First-principles data

[TASK] near-interfacial V_O defect with one N atom added, a-SiO2 on a-InGaZnO4, model #2, 1.7 Å into the amorphous SiO2 from interface 1 (remark: one site in one model; shallow levels aren't counted): stable charge with the Fermi level at the VBM of amorphous InGaZnO4 = 2 e, stable charge with the Fermi level at the CBM of amorphous InGaZnO4 = -1 e